First-principles data

K4BeSb2 [R-3m] by r²SCAN+rVV10, Reuss's bound at 300 K -> K_R (300 K, r2SCAN+rVV10) 14 GPa